r2SCAN-L run on Pd3WSe5 (space group R3, rhombohedral) finished: DOS near E_F (about ±0.2 eV) = 0.536 states/eV per atom
HSE06 run on TaNb2MoC4 (space group Cm) finished: DOS near E_F (about ±0.2 eV) = 0.192 states/eV per atom
HSE06 run on CoSnAl2 (space group Cmcm) finished: DOS near E_F (about ±0.2 eV) = 0.276 states/eV per atom, Hill shear modulus = 62.71 GPa, Hill-averaged Young's modulus = 160.1 GPa, VRH Poisson's ratio = 0.276, polycrystalline longitudinal sound velocity = 5.760 km/s, polycrystalline shear wave velocity = 3.204 km/s
MS-PBEl run on Hf2CoAl4 (space group Cm, monoclinic), lattice parameters set to Ti2CoAl4 values finished: DOS near E_F (about ±0.2 eV) = 0.620 states/eV per atom
HSE12s run on Co3Pd2Fe3 (space group P3m1) finished: DOS near E_F (about ±0.2 eV) = 0.372 states/eV per atom, spin polarisation of the electronic states near the Fermi level = -43.24 %, largest atomic spin magnetic moment = 3.488 μ_B
BLYP run on Pd2BiTe (space group P-6m2, hexagonal) finished: DOS near E_F (about ±0.2 eV) = 0.504 states/eV per atom, avg. Fermi velocity v_F = 5.945 10⁵ m/s
r2SCAN-L run on SrNiPb3 (space group I4mm, tetragonal) finished: DOS near E_F (about ±0.2 eV) = 0.411 states/eV per atom
PBEsol run on Ga5N4P (space group I-4m2, tetragonal), under biaxial strain of -0.5% in the (001) plane finished: DOS near E_F (about ±0.2 eV) = 0.052 states/eV per atom, E(ε) − E(0) = 0.425 meV/atom, mean in-plane stress σ_∥ (positive = tensile) = -1.030 GPa